Calculated properties

Compound & Space group & System & Theory & Remark & Result \\
\hline
β-Ga2O3 & C2/m & C on O's site next to In on Ga's site & PBE0 & C_O–In_Ga(+4) may not be converged & transition level above valence band (+4/+3) 2.48 eV \\
MoB3 & R-3m & (10-11) surface, ending in 2 B over Mo, 2 B and Mo & r²SCAN & - & surface energy 2.77 J/m2 \\
ThAgIn & P63/mmc & - & r²SCAN & - & energy of formation -0.32 eV/atom \\
ZrCrSi & Pnma & (001) surface, ending in Zr over Si & r²SCAN & - & tensile surface stress averaged over directions 0.6 N/m \\
NASICON-type SrMo$_{2}$(PO$_{4}$)$_{3}$ & - & (10-14) surface, terminated by O over O and Mo & r²SCAN & - & outer atoms move out from slab middle (O) -0.31 Å \\
ZrAu$_{2}$ & I4/mmm & (1 0 1) surface, terminated by Au over Zr & r²SCAN & - & outer atoms move out from slab middle (Au) -0.05 Å \\
Rb$_{2}$NaHoF$_{6}$ & I4/m & native F interstitial, at the defect's most favorable μ limit & r2SCAN with HSE06 band edges & - & formation energy with Fermi level at valence band top (charge +1) 0.64 eV; formation energy with Fermi level at valence band top (charge 0) 1.38 eV; formation energy with Fermi level at valence band top (charge -1) 3.97 eV \\
monoclinic potassium erbium double tungstate & - & neutral W vacancy defect, at the W-rich extreme & r²SCAN & - & change of net moment without 4f moments 0.0 μB \\
scandium oxychloride (ScOCl) & Pmmn & S at the Cl position & r2SCAN+rVV10 with HSE06 band edges & - & transition level above valence band (+1/0) 1.81 eV; transition level below conduction band (+1/0) 4.19 eV; transition level above valence band (0/-1) 2.71 eV; transition level below conduction band (0/-1) 3.29 eV \\
rock-salt YBi & Fm-3m & (110) surface, ending in half a plane of YBi over YBi & r2SCAN+rVV10 & - & work function 4.03 eV \\
Sr2RhN & P4/mmm & (001) surface, ending in Sr2N over Rh & r2SCAN+rVV10 & - & work function 2.67 eV \\
PbCrO(BO$_{3}$) & Pnma & (0 0 1) surface, terminated by Pb over B, 2 O and O & r2SCAN+U & - & moment within spheres of topmost atoms (Cr) 2.40 μB \\
monoclinic zirconium dioxide & P2$_{1}$/c & Hf at the Zr position next to Si at the Zr position & PBE0 & some electrons of Hf_Zr–Si_Zr(-2) may be the host's own & transition level above valence band (-1/-2) 5.23 eV \\
ZnSnP$_{14}$ & Pnma & O at the P position, Wyckoff 8d, x = 0.14, y = 0.05, z = 0.12, optimal growth conditions for forming this defect & r2SCAN with HSE06 band edges & - & formation energy with Fermi level at valence band top (charge +1) 0.83 eV; formation energy with Fermi level at valence band top (charge 0) 2.16 eV; formation energy with Fermi level at valence band top (charge -1) 3.21 eV \\
Ba$_{6}$SrZr(BO$_{3}$)$_{6}$ & R-3 & Ba vacancy defect & r2SCAN with HSE06 band edges & further charges may be stable & unpaired electrons (charge 0) 0.00; unpaired electrons (charge -1) 1; unpaired electrons (charge -2) 0.00 \\
4H-silicon carbide & - & C-on-Si antisite next to a native C interstitial & HSE & - & binding energy (positive if they attract) (Fermi level at the valence band's top) 3.83 eV; binding energy (positive if they attract) (Fermi level at mid-gap) 3.66 eV; binding energy (positive if they attract) (Fermi level at the conduction band's bottom) 3.11 eV; binding energy (positive if they attract) (between neutral defects) 3.61 eV \\
La5Nb2O12 & C2/m & La migration by the interstitial mechanism, charge: 3, path: the easiest & HSE06 on a learned potential's paths & - & migration barrier 1.93 eV \\
SnRuTe & P2$_{1}$/c & (1 0 0) surface, terminated by Te over Ru, from the bulk band edges & r²SCAN & - & ionization energy 4.97 eV \\
chalcopyrite MgSiP2 & I-42d & interstitial P & r2SCAN with HSE06 band edges & - & unpaired electrons (charge +3) 0.00; unpaired electrons (charge +1) 0.00; unpaired electrons (charge 0) 1; unpaired electrons (charge -1) 0.00 \\
ordered PbZr$_{0.75}$Ti$_{0.25}$O$_{3}$ & P1 & O vacancy defect, Wyckoff position 1a (0.5, 0.91, 0.01) & r2SCAN with HSE06 band edges & further charges may be stable & transition level above valence band (+2/0) 2.86 eV; transition level below conduction band (+2/0) 1.11 eV \\
silver aluminium selenide (AgAlSe$_{2}$) & R-3m & (01-15) surface, terminated by half a layer of Ag over Se, from the bulk band edges & HSE & - & ionization energy 6.19 eV \\
ordered Cd$_{0.875}$Zn$_{0.125}$Te & F-43m & Ni at the Zn position, at the defect's most favorable μ limit & r2SCAN+rVV10 with HSE06 band edges & - & formation energy with Fermi level in mid gap 0.74 eV \\
Sc$_{2}$TeSe$_{2}$ & Immm & (0 0 1) surface, terminated by half a layer of Te over Sc & r2SCAN+rVV10 & - & outer atoms move out from slab middle (Te) -0.10 Å \\
α-quartz germania & - & S diffusing interstitially, net charge 0 & RPA+ on HSE06's orbitals & this method missed its lab check & migration barrier (along [0 0 1]) 1.00 eV \\
IGZO (InGaZnO$_{4}$) & P2/m & Mg at the Zn position next to N at the O position, alloy in an ordered configuration & PBE0 & Mg_Zn–N_O(+4) has rearranged away from the named sites; Mg_Zn–N_O(+4) may not be converged; N_O(+4) may not be converged & binding energy (positive if they attract) (Mg_Zn(0) + N_O(+4) → Mg_Zn–N_O(+4)) -0.67 eV \\
stannite Cu2CdSnSe4 & I-42m & Sn vacancy & r2SCAN with HSE06 band edges & - & unpaired electrons (charge +2) 0.00; unpaired electrons (charge +1) 1 \\
V2O3(OH)2 & C2/m & (001) surface, ending in H over O, from the bulk band edges & r2SCAN+U+rVV10 & - & ionization energy 4.66 eV \\
selenium(IV) oxide (SeO$_{2}$) & P2$_{1}$2$_{1}$2$_{1}$ & (0 1 0) surface, terminated by Se over O & r2SCAN+rVV10 & - & outer atoms move out from slab middle (Se) -0.08 Å \\
double perovskite strontium magnesium molybdate & I4/m & O vacancy defect, 8h site at (0.22, 0.29, 0) & r2SCAN with HSE06 band edges & further charges may be stable & transition level above valence band (+2/+1) 2.56 eV; transition level below conduction band (+2/+1) 0.98 eV \\
SbSiTe3 & R-3, No. 148 & F_Te & r2SCAN+rVV10 with HSE06 band edges & - & transition level above valence band (+1/0) 0.48 eV; transition level below conduction band (+1/0) 0.44 eV \\
silver hexaselenohypodiphosphate (Ag$_{2}$PSe$_{3}$) & P2$_{1}$2$_{1}$2$_{1}$ & O at the Se position, Wyckoff position 4a (0.24, 0.2, 0.79) & r2SCAN with HSE06 band edges & - & zero phonon line (hole capture at charge -2) 1.22 eV; relaxation energy (hole capture at charge -2) 0.41 eV; mean phonon energy (hole capture at charge -2) 18 meV; lower bound on the Huang Rhys factor (hole capture at charge -2) 22.9; classical barrier to nonradiative capture (hole capture at charge -2) 0.40 eV; emission peak if radiative (hole capture at charge -2) 0.81 eV \\
Y2ZrS5 & Pnma & - & r²SCAN & - & nearest neighbours (Zr–S) 2.52 Å; nearest neighbours (Y–S) 2.81 Å \\